r²SCAN predicts that Ti5C4O (R-3m) has a ħΩ_p of 3.8 eV, a root-mean-square Fermi velocity of 0.36 ×10⁶ m/s, a ħω_ln of 35 meV, a λ-weighted rms phonon frequency √⟨ω²⟩ of 44 meV, an electron-phonon coupling constant λ times mean square phonon energy of 2100 meV² and an energy below which phonons contribute 50% of the EPC constant λ of 31 meV.